Simulation summary

non-crystalline In-Zn oxide of metal composition In:Zn = 2:1, In atom (bonded to 6 O; 3.86 Å from the defect) at an O vacancy (charge 0; the missing O was bonded to 1 In and 3 Zn; nearest metals Zn at 1.9 Å, In at 2.2 Å, Zn at 2.3 Å, Zn at 2.3 Å and In at 3.3 Å) | LAK on r2SCAN geometries (remark: such values missed their lab check, which had only other elements; a learned potential made the glass; includes a lasting rearrangement of the glass) | nuclear quadrupole interaction constant C_Q(¹¹⁵In) 269 MHz
reaction SiH₃CH₃* → CH₃* + SiH₃* on Co/Si-terminated CoSi(100) precovered with 0.6 iPr-dad per nm², 1.56 nm² cell, iPr-dad: 1,4-diisopropyl-1,4-diazabutadiene | r2SCAN+rVV10//rev-vdW-DF2 (remark: the same calculation in rev-vdW-DF2 missed its lab check on clean surfaces' barriers; the energy of spin polarization is rev-vdW-DF2's; an adsorbed state may be short-lived; it may split as it lands; the barrier may be too high, as the path starts above the reactants' lowest state; the slab's lower magnetic state isn't used) | energy barrier for the surface reaction from the adsorbed initial state 1.42 eV
zinc blende SiGe (space group No. 216), Ta-on-Si substitution, an ordered alloy, charge 0, spin 1/2, about D2d symmetry, nucleus: Ge with 4 Si at 2.39 to 2.40 Å, 6.07 Å from the atom with the most spin, mean of 8 alike | HSE (remark: the isotropic part lacks core polarization) | ⁷³Ge A-tensor principal component with the smallest absolute value -0.28 MHz | ⁷³Ge A-tensor principal component (second largest in magnitude) -0.34 MHz | largest-magnitude principal value of the ⁷³Ge hyperfine tensor -0.50 MHz
non-crystalline Ga-Zn oxide of metal composition Ga:Zn = 1:1, O atom (neighbours Ga at 1.85 Å (which has 4 O), Zn at 1.95 Å (4 O), Zn at 1.98 Å (4 O)), defect-free, quenched sample 2, rearranged to a lower form, 1 eV broadening, energy scale calibrated to ZnO's measured peak | r2SCAN with a full core hole (remark: not checked against measurements; a learned potential made the glass) | oxygen K-edge photoabsorption cross section at peak 1 of 3 0.99 Mb | maximum cross-section σ_max of O K-edge absorption peak 2 of 3 0.85 Mb | O K-edge absorption cross section at the 3rd of 3 peaks 0.51 Mb